Computed values

Task: estimate the r2SCAN meta-GGA result for FePd5Cu2 in Fmm2.
Answer: ΔEf -0.09 eV atom⁻¹

Task: estimate the r2SCAN+rVV10 result for NaTlBr2 in R-3m.
Answer: atomic volume 30.5 A^3/atom

Q: What does r2SCAN meta-GGA give for D03-type vanadium-gallium?
A: The bulk-to-shear modulus ratio is 2.10, the longitudinal wave speed cL is 6.12 km/s, the S-wave velocity VS is 3.30 km/s, the average sound velocity is 3.69 km/s, the Debye temperature is 456 K and the κph,min is 1.2 W/(m·K).
Experiment gives V3Ga (Pm-3n) a Debye temperature of 310 K (calorimetric, 0 K value, argon-quenched from 1250 °C).

Q: What does r2SCAN meta-GGA give for RhNiSc₄ in C2/c, #15?
A: The PDOS(EF) of scandium 3d orbitals per eV per atom of Sc is 0.99, the PDOS(EF) of nickel 3d orbitals per eV per atom of Ni is 0.35 and the PDOS(EF) of rhodium 4d orbitals per eV per atom of Rh is 0.22.